{"compound": "(101)-oriented α-cristobalite SiO2 with a single-silanol surface concentration of 4.9 × 10¹⁴ cm⁻²", "system": "surface O atom (bonded to H and Si, and to Hf of the adsorbate; donating an H bond to O; level with the adsorbate-free surface's top heavy atom) beside the adsorbed product of the step Ge-O-H* + HfCl4 → Ge-O-HfCl3* + HCl (earlier: GeCl4 binds at O-H and loses Cl as HCl, then H2O replaces the grafted group's Cl with OH, releasing HCl (three times)), coverage = 0.61/nm2", "method": "r2SCAN on r2SCAN+rVV10 geometries", "remark": "the product may have lower forms", "Bader charge of O (ground state) [e]": -1.48, "Bader charge of O (with the core hole, counting its charge) [e]": -1.06}